{"formula": "AgP2VS6", "sg": "P2/c", "case": "sheet, 2 layers", "xc": "optB88-vdW", "remark": "not the ground state", "theoretical bandgap [eV]": 0.0}
{"formula": "CuMoTi2", "sg": "No. 225", "case": "(110) slab, 6.5 Å thick film", "xc": "DFT-HSE06", "theoretical bandgap [eV]": 0.0}
{"formula": "manganese mononitride (MnN)", "sg": "No. 87", "xc": "PBEsol+DMFT", "theoretical bandgap [eV]": 0.0}
{"formula": "TiPd2Au4", "sg": "C2/m", "case": "(100) surface, 13.5 Å film", "xc": "DFT-HSE06", "theoretical bandgap [eV]": 0.0}
{"formula": "Ga5N2P3", "sg": "Imm2", "xc": "DFT-HSE06", "theoretical bandgap [eV]": 0.8}
{"formula": "geikielite (magnesium titanate)", "case": "(10-11) slab, 4.2 Å thick film", "xc": "HISS", "theoretical bandgap [eV]": 5.9, "measured": "bulk MgTiO3 (R-3): band gap = 3.7 eV (298 K)"}
{"formula": "ZnCa2O3", "sg": "No. 36", "case": "(100) slab, 11.2 Å thick film", "xc": "HSE12s", "theoretical bandgap [eV]": 3.3}
{"formula": "CaPtZn3", "sg": "Cmcm", "case": "(110) surface, 20.5 Å film", "xc": "DFT-HSE06", "theoretical bandgap [eV]": 0.0}
{"formula": "SnCaSr", "sg": "No. 216", "case": "(110) slab, 16.3 Å thick film", "xc": "DFT-HSE06", "theoretical bandgap [eV]": 0.8}
{"formula": "NbCaO4", "sg": "No. 2", "case": "(110) slab, 3.7 Å thick film", "xc": "DFT-HSE06", "theoretical bandgap [eV]": 4.5}
{"formula": "Zn4Ag", "sg": "No. 12", "case": "(110) slab, 10.5 Å thick film", "xc": "DFT-r2SCAN", "theoretical bandgap [eV]": 0.0}
{"formula": "LaHS2", "sg": "P21/m", "case": "(010) surface, 13.2 Å film", "xc": "HSEsol", "theoretical bandgap [eV]": 3.6}
{"formula": "InGeGaTe3", "sg": "No. 156", "case": "(11-20) slab, 8.4 Å thick film", "xc": "DFT-r2SCAN", "theoretical bandgap [eV]": 0.0}
{"formula": "HfP2O6ClF", "sg": "No. 156", "xc": "HSE12s", "theoretical bandgap [eV]": 7.1}
{"formula": "Au3SnNb8C4", "sg": "No. 44", "xc": "DFT-HSE06", "theoretical bandgap [eV]": 0.0}
{"formula": "LiCu8", "sg": "C2/m", "xc": "r2SCAN+SOC", "theoretical bandgap [eV]": 0.0}
{"formula": "RuY2Ca", "case": "slab cut parallel to the (110) plane, thickness: approx. 10 Å, indexing: ordered cell, substitution: Sr for outermost Ca", "xc": "DFT-HSE06", "theoretical bandgap [eV]": 0.0}
{"formula": "Al2MgGeN4", "sg": "No. 121", "case": "(100) slab, 4.5 Å thick film", "xc": "DFT-HSE06", "theoretical bandgap [eV]": 0.2}
{"formula": "InAg2Ca", "sg": "No. 194", "case": "(10-10) slab, 4.1 Å thick film", "xc": "SOGGA", "theoretical bandgap [eV]": 0.0}
{"formula": "Zn3RhLa3Ge2", "sg": "No. 189", "xc": "PBEsol+DMFT", "theoretical bandgap [eV]": 0.0}
{"formula": "In5LiPr", "sg": "No. 123", "xc": "DFT-PBEsol", "theoretical bandgap [eV]": 0.0}
{"formula": "Al6NiCuTi4", "sg": "No. 164", "xc": "DFT-HSE06", "theoretical bandgap [eV]": 0.0}
{"formula": "Au2InSn", "sg": "R3m", "case": "(11-20) surface, 5.9 Å film", "xc": "DFT-HSE06", "theoretical bandgap [eV]": 0.0}
{"formula": "TmKS2", "sg": "No. 166", "xc": "DFT-HSE06", "remark": "doubtful", "theoretical bandgap [eV]": 3.0}